Calculated properties

transition-state theory on rev-vdW-DF2//r2SCAN+rVV10 (no better than guessing on published processes) gives the initial uptake of Mo(CO)6 after the inhibitor 1,3-dimethylimidazol-2-ylidene (100 Pa; a full layer wherever it stays) on bare W(110) versus amorphous Si3N4 with 4.3 NH2 and 4.3 NH per nm² (precursor at 10 Pa) (remark: this method missed its lab check on sticking probabilities; first steps on ideal surfaces, not a film's selectivity; one patch of a glass that a learned potential made; the slab has a lower form; this approach missed its lab check on selectivity; uptake on W(110) is rough) a decadic logarithm of the uptake rate ratio r(W(110))/r(Si3N4) at 150 °C of 11.8, a decadic logarithm of the uptake rate ratio r(W(110))/r(Si3N4) at 250 °C of 9.5 and a decadic logarithm of the uptake rate ratio r(W(110))/r(Si3N4) at 350 °C of 8.0.